DFT results

## Ba4Na4Se3SF4 (I4mm)
vdW-DF2 results
remark: doubtful: it includes the strain energy of another functional's geometry
energy of mixing from BaNaSeF and BaNaSF in the P4/nmm structure: 2.451 meV/atom